At the r2SCAN level, Mn5Hg (#12) shows a calculated band gap of 0.00 eV.
At the HSE06 level, K3LiMg2Mn2Zn7P8Te (Cm) shows a calculated band gap of 1.57 eV.
According to r2SCAN, FeAlB (#63) has a calculated band gap of 0.00 eV.
According to r2SCAN, Ba2Y2S5 (#11) has a calculated band gap of 1.63 eV.
In experiments on WO3 (P21/c), the band gap is 2.8 eV (approximate). At the r2SCAN+U level, tungsten(VI) oxide (WO3) (#227) shows a calculated band gap of 3.15 eV.
According to HSE06, K4NaBi11Fe12O38 (#119) has a calculated band gap of 2.46 eV.
At the HSE06 level, magnesium sesquicarbide (Mg2C3) (#58) shows a calculated band gap of 2.42 eV.
According to r2SCAN, NaNbTe2 (#166) has a calculated band gap of 0.00 eV.
According to r2SCAN, Y4N3 (#139) has a calculated band gap of 0.00 eV.
At the HSE06 level, Au3F8 (P21/c) shows a calculated band gap of 2.70 eV.
According to PBEsol, Hf3Co2Pd13Sn2 (#12) has a calculated band gap of 0.00 eV.
At the r2SCAN level, Ba2Sb2Te5 (#14) shows a calculated band gap of 1.06 eV.
According to r2SCAN, MgCu3ZnSi (#160) has a calculated band gap of 0.00 eV.
According to HSE06, manganese(II) orthosilicate (Mn2SiO4) (#70) has a calculated band gap of 3.61 eV.
At the r2SCAN level, CaTmMn2C2 (#115) (remark: 4f levels left out) shows a calculated band gap of 0.00 eV.
According to HSE06, hexacelsian (barium aluminosilicate) (#147) has a calculated band gap of 6.75 eV.
Experimentally, LiGaTe2 (I-42d) has a band gap of 2.31 eV (chalcopyrite). According to DD-RSH-CAM with spin-orbit coupling, chalcopyrite lithium gallium telluride (#122) has a calculated band gap of 2.70 eV.
At the HSE06 level, LiGa2SbSe2 (#119) shows a calculated band gap of 0.91 eV.
At the r2SCAN level, MgGa6GeAs8 (#216) shows a calculated band gap of 0.00 eV.
At the r2SCAN level, VCrH4 (P4/mmm) shows a calculated band gap of 0.00 eV.
According to HSE06, Rb2PbSn (#15) has a calculated band gap of 1.09 eV.
At the HSE06 level, Tl(OH)3 (#148) shows a calculated band gap of 2.18 eV.
According to r2SCAN+U, Ni2InGaO5 (#2) has a calculated band gap of 1.92 eV.
According to HSE06, strontium hexafluorotitanate (SrTiF6) (#132) has a calculated band gap of 6.90 eV.